formula & case & theory & remark & removal energy (at the easiest site found, with any ligands taken from the surface) [eV] \\
\hline
clean p(2×2)-reconstructed Si(100) surface with asymmetric (buckled) dimers after uptake of 5.1 Cl atoms/nm² & removal of one surface atom as SiCl(g), A = 1.18 nm² per surface cell & RPBE//r²SCAN+rVV10 & not checked against measurements; an upper bound & 5.04 \\
Si0.5Ge0.5(100)-(2×1), with one H on each dimer atom, after replacing 6.5 H per nm² by Br & removal of one surface atom as GeBr4(g), A = 1.23 nm² per surface cell & rev-vdW-DF2//r²SCAN+rVV10 & not checked against measurements; an upper bound; one random arrangement of the alloy & 6.01 \\
F-covered Cu(111) at a coverage of 18.2 F atoms/nm², starting from the clean surface & removal of one surface atom as Cu(g), A = 0.66 nm² per surface cell & r²SCAN+rVV10 & not checked against measurements; a rebuilt layer, which a real surface needn't reach; an upper bound & 4.08 \\